Computed values

In6As5N (P31m); CHGNet 0.3.0+D3(BJ) (machine-learned potential) (remark: without LO-TO splitting); highest Γ-point phonon frequency: 345 cm^-1
LiGaS2 (I-42d), on the lattice of LiAlS2; r2SCAN (remark: without LO-TO splitting); highest Γ-point phonon frequency: 385 cm^-1
TiNbAgAl5 (P4/mmm); PBEsol (remark: without LO-TO splitting); highest Γ-point phonon frequency: 332 cm^-1
CsNbBr6 (R-3m), in the unit cell of CsNbCl6; PBEsol (remark: without LO-TO splitting); highest Γ-point phonon frequency: 260 cm^-1
ordered Ta0.5Nb0.5PtZn4 (C2/m); PBEsol (remark: without LO-TO splitting); highest Γ-point phonon frequency: 241 cm^-1
La3Cd2 (I4/mmm); HSEsol (remark: without LO-TO splitting); highest Γ-point phonon frequency: 103 cm^-1
HfWSSe3 (P3m1); rVV10 (remark: without LO-TO splitting); highest Γ-point phonon frequency: 336 cm^-1
RbLiSnCl6 (P312), +1.6% biaxial strain in the (0001) plane; HSE06 (remark: without LO-TO splitting); highest Γ-point phonon frequency: 314 cm^-1
Ba2Pb2As2O (I4/mmm), in the unit cell of Ba2Ca2As2O; MACE-MPA-0 (machine-learned potential) (remark: without LO-TO splitting); highest Γ-point phonon frequency: 198 cm^-1
MoRh2Cu (I4/mmm); HSE06 (remark: without LO-TO splitting); highest Γ-point phonon frequency: 232 cm^-1
Ba2In3Sn (Cm); PET-OMAD-S (machine-learned potential) (remark: doubtful: it relaxed to a cell whose proportions differ from the given one's by over 8%; without LO-TO splitting); highest Γ-point phonon frequency: 136 cm^-1
Sr2IrRuFe2Sn4 (C222), in the unit cell of Sr2IrRuFe2Ge4; r2SCAN (remark: doubtful; without LO-TO splitting); highest Γ-point phonon frequency: 299 cm^-1
ordered Cs0.25K0.75H (I4/mmm); r2SCAN+D3(BJ) (remark: without LO-TO splitting); highest Γ-point phonon frequency: 723 cm^-1
AgRh2Si (P4/mmm); PBEsol (remark: without LO-TO splitting); highest Γ-point phonon frequency: 373 cm^-1
Mg4Bi2O (I4/mmm); HSE06 (remark: without LO-TO splitting); highest Γ-point phonon frequency: 364 cm^-1
ordered In0.5Al0.5Sb (Pmmn); MACE-MPA-0 (machine-learned potential) (remark: without LO-TO splitting); highest Γ-point phonon frequency: 193 cm^-1